DFT results

formula, space group, case, method, remark, net spin moment [μB/atom]
chromium niobium nitride (CrNbN2), R-3m, P = 10 GPa, r2SCAN, doubtful: it relaxed to a cell whose proportions differ from the given one's by over 8%, 0.59